Computed values

At the r2SCAN level, tetragonal ZrPd15Bi4 (space group P4/mmm) shows a DOS(EF) of 0.77 per eV per atom. At the r2SCAN level, rhombohedral NaPb2RhO6 (space group R3) shows a DOS(EF) of 0.23 per eV per atom. According to r2SCAN, orthorhombic La2Ag2In3 (space group Cmcm) has a DOS(EF) of 0.87 per eV per atom. At the r2SCAN level, Ba3YSb2O9 (space group P-3m1) shows a DOS(EF) of 0.095 per eV per atom. According to r2SCAN, Hf2FeSi2 (space group P4/mbm) has a DOS(EF) of 0.33 per eV per atom. According to r2SCAN, orthorhombic MnPd6Au3 (space group Pbam) has a DOS(EF) of 0.54 per eV per atom. According to r2SCAN, NiIr3Sb8 (space group P2/m) has a DOS(EF) of 0.30 per eV per atom. According to r2SCAN, Sc6PtSn2 (space group P-62m) has a DOS(EF) of 0.73 per eV per atom. According to r2SCAN, trigonal Ta3WCr8 (space group P3m1) has a DOS(EF) of 0.93 per eV per atom. According to r2SCAN, YMnAl5 (space group P4/mmm) has a DOS(EF) of 0.43 per eV per atom. According to r2SCAN, orthorhombic Ca2AuZn (space group Amm2) has a DOS(EF) of 0.63 per eV per atom. According to r2SCAN, orthorhombic Y2GaSe (space group Cmcm) has a DOS(EF) of 0.39 per eV per atom. According to r2SCAN, Mg3Ag4Al2 (space group C2/m) has a DOS(EF) of 0.22 per eV per atom. According to r2SCAN, CrMn4Co3 (space group P4/mmm) has a DOS(EF) of 0.56 per eV per atom. According to r2SCAN, CuAu4Ga2 (space group R-3m) has a DOS(EF) of 0.30 per eV per atom. At the r2SCAN level, GaSn2 (space group C2/m) shows a DOS(EF) of 0.49 per eV per atom. According to r²SCAN+rVV10, FrHfCl14 (space group P1) has a DOS(EF) of 0.49 per eV per atom. According to r2SCAN, orthorhombic Y6Mg5Zn (space group Cmmm) has a DOS(EF) of 1.11 per eV per atom. According to r2SCAN, tetragonal Zr3Co5B2 (space group P4/mbm) has a DOS(EF) of 0.45 per eV per atom. According to r2SCAN, Lu7Te (space group Cmcm) has a DOS(EF) of 0.99 per eV per atom. According to r2SCAN, hexagonal Sc3IrPd2Al3 (space group P-62m) has a DOS(EF) of 0.61 per eV per atom. According to r2SCAN, orthorhombic Tb3Cu4Si4 (space group Immm) has a DOS(EF) of 0.20 per eV per atom. According to r2SCAN, orthorhombic Nb2Ru5Ge (space group Pbam) has a DOS(EF) of 0.65 per eV per atom. At the r2SCAN level, monoclinic Ba2PtCu (space group P2_1/m) shows a DOS(EF) of 0.58 per eV per atom.